{"formula": "lanthanum nickel oxide (LaNiO3)", "sg": "R-3c", "case": "La-site Na (Na_La), 1 out of 8", "xc": "HSE06 hybrid DFT", "remark": "doubtful", "density of states within about 0.4 eV of the Fermi level [states/eV per atom]": 0.083, "net spin moment of the cell [μB]": 6, "largest spin moment on one atom [μB]": 1.141}